Simulation summary

low-density amorphous structure of InGaZnO$_4$ at 5.24 grams per cubic centimetre, Ga atom (bonded to 4 O; 3.94 Å from the defect) at an O vacancy holding two H (charge 0; as two H on metals; the missing O was bonded to 2 Ga and 1 Zn; nearest metals Ga at 1.7 Å, Ga at 1.9 Å, Zn at 3.4 Å, In at 3.9 Å and Ga at 4.1 Å) by LAK on r2SCAN geometries (remark: such values missed their lab check; a learned potential made the glass) => ⁷¹Ga quadrupolar coupling constant C_Q -13.6 MHz